At the r2SCAN-D4//ωB97X-D3(BJ) level, gaseous CoF(OH) (name: fluoro(hydroxo)cobalt) (remark: not checked against measurements; not a one-electron transition, so may not be a spectrum's first strong band) shows a vertical ionization energy of 9.90 eV.
At the CCSD(T)//ωB97X-D3(BJ) level, gaseous TeH(OMe) (name: hydrido(methoxo)tellurium) (remark: not checked against measurements) shows a vertical ionization energy of 8.64 eV, an IP_ad of 8.34 eV, an adiabatic electron affinity of 0.67 eV and an anion VDE of 1.51 eV.
According to ωB97M-V//ωB97X-D3(BJ), gaseous AsHEt (name: ethylhydridoarsenic) (remark: not checked against measurements) has a vertical ionization energy of 8.39 eV, a VEA of 0.87 eV, an adiabatic electron affinity of 0.98 eV and an anion VDE of 0.98 eV.
According to ωB97M-V//ωB97X-D3(BJ), gaseous WHF3 (name: trifluorohydridotungsten) (remark: not checked against measurements) has a vertical ionization energy of 9.10 eV, an IP_ad of 8.66 eV and a VEA of 0.19 eV.
According to CCSD(T)//ωB97X-D3(BJ), gaseous TaMe3 (name: trimethyltantalum) (remark: not checked against measurements; a ground state's spin is unsure) has a vertical ionization energy of 6.48 eV, an IP_ad of 6.28 eV, an adiabatic electron affinity of 0.45 eV and an anion VDE of 0.70 eV.
At the PBE0-D3(BJ)//ωB97X-D3(BJ) level, gaseous MoCl(NCMe)2 (name: bis(acetonitrile)chloromolybdenum) (remark: not checked against measurements) shows a vertical ionization energy of 6.23 eV, an IP_ad of 5.06 eV, an EA_ad (rearranged anion structure) of 2.31 eV and a vertical electron detachment energy of the rearranged anion of 2.09 eV.
According to B2GP-PLYP-D3(BJ)//ωB97X-D3(BJ), gaseous P(NH2) (name: amidophosphorus) (remark: not checked against measurements; a ground state's spin is unsure) has a vertical ionization energy of 7.70 eV, an IP_ad of 7.45 eV, a VEA of 0.44 eV and an adiabatic electron affinity of 0.49 eV.
At the PBE0-D3(BJ)//ωB97X-D3(BJ) level, gaseous ReMe (name: methylrhenium) shows a vertical ionization energy of 6.91 eV.
According to CCSD(T)//ωB97X-D3(BJ), gaseous n-Si4H10 (name: tetrasilane) has a vertical ionization energy of 9.82 eV, an IP_ad of 8.87 eV and an adiabatic electron affinity of 0.08 eV.
According to CCSD(T)//ωB97X-D3(BJ), gaseous CoH2 (name: cobalt dihydride) (remark: not checked against measurements; lacks the spin-orbit correction) has a vertical ionization energy of 10.06 eV.
At the PBE0-D3(BJ)//ωB97X-D3(BJ) level, gaseous HfH2Cl (name: chlorodihydridohafnium) (remark: not checked against measurements) shows a vertical ionization energy of 7.95 eV, an IP_ad of 7.40 eV, a VEA of 0.65 eV, an adiabatic electron affinity of 0.75 eV and an anion VDE of 1.09 eV.
According to r2SCAN-D4//ωB97X-D3(BJ), gaseous ZrCp2Cl (name: chlorobis(cyclopentadienyl)zirconium) (remark: not checked against measurements) has a vertical ionization energy of 6.14 eV, an IP_ad of 6.14 eV and a VEA of 0.26 eV.
According to r2SCAN-D4//ωB97X-D3(BJ), gaseous MoCp(OMe)2 (name: (cyclopentadienyl)dimethoxomolybdenum) (remark: not checked against measurements) has a vertical ionization energy of 5.91 eV, an IP_ad of 5.70 eV, an adiabatic electron affinity of 0.75 eV and an anion VDE of 0.95 eV.
According to r2SCAN-D4//ωB97X-D3(BJ), gaseous Si(SiH3) (name: (silyl)silicon) (remark: not checked against measurements) has a vertical ionization energy of 7.97 eV, a VEA of 1.81 eV, an adiabatic electron affinity of 1.96 eV and an anion VDE of 2.04 eV.
According to ωB97M-V//ωB97X-D3(BJ), gaseous SiH2(OMe) (name: dihydrido(methoxo)silicon) (remark: not checked against measurements) has a vertical ionization energy of 7.95 eV, an IP_ad of 6.89 eV, a VEA of 0.62 eV, an adiabatic electron affinity of 1.38 eV and an anion VDE of 2.04 eV.
According to ωB97M-V//ωB97X-D3(BJ), gaseous GeEt2 (name: diethylgermanium) (remark: not checked against measurements) has a vertical ionization energy of 7.98 eV, an IP_ad of 7.57 eV, a VEA of 0.46 eV, an adiabatic electron affinity of 0.57 eV and an anion VDE of 0.61 eV.
At the B2GP-PLYP-D3(BJ)//ωB97X-D3(BJ) level, gaseous Hf(OtBu)4 (name: tetrakis(tert-butoxo)hafnium) (remark: not checked against measurements) shows a vertical ionization energy of 9.01 eV and an IP_ad of 8.59 eV.
According to r2SCAN-D4//ωB97X-D3(BJ), gaseous As(tBu)Cl2 (name: (tert-butyl)dichloroarsine) (remark: this method's mean absolute error is over its lab check's limit) has a vertical ionization energy of 9.00 eV.
At the ωB97M-V//ωB97X-D3(BJ) level, gaseous GaH(OiPr) (name: hydrido(isopropoxo)gallium) (remark: not checked against measurements) shows a vertical ionization energy of 7.83 eV, an IP_ad of 6.77 eV, a VEA of 0.99 eV, an adiabatic electron affinity of 1.61 eV and an anion VDE of 2.00 eV.
At the B2GP-PLYP-D3(BJ)//ωB97X-D3(BJ) level, gaseous Ir(O2CH)3 (name: tris(formato)iridium) (remark: not checked against measurements) shows a vertical ionization energy of 8.83 eV, an IP_ad of 8.71 eV, an adiabatic electron affinity of 1.87 eV and an anion VDE of 3.50 eV.
At the PBE0-D3(BJ)//ωB97X-D3(BJ) level, gaseous Zn(acac)2 (name: bis(acetylacetonato)zinc) (remark: not checked against measurements) shows a vertical ionization energy of 8.06 eV, an IP_ad of 7.90 eV, an adiabatic electron affinity of 0.12 eV and an anion VDE of 0.48 eV.
According to r2SCAN-D4//ωB97X-D3(BJ), gaseous SOF2 (name: thionyl fluoride) (remark: not checked against measurements) has a vertical ionization energy of 12.30 eV, an IP_ad of 11.89 eV and an anion VDE of 3.38 eV.
At the r2SCAN-D4//ωB97X-D3(BJ) level, gaseous AlBr3(NCMe) (name: (acetonitrile)tribromoaluminium) (remark: not checked against measurements) shows a vertical ionization energy of 9.02 eV, an IP_ad of 8.90 eV, a VEA of 0.21 eV, an adiabatic electron affinity of 1.48 eV and an anion VDE of 3.05 eV.
At the r2SCAN-D4//ωB97X-D3(BJ) level, gaseous Zn(NEt2) (name: (diethylamido)zinc) (remark: not checked against measurements) shows a vertical ionization energy of 7.17 eV, a VEA of 0.98 eV, an adiabatic electron affinity of 1.26 eV and an anion VDE of 1.60 eV.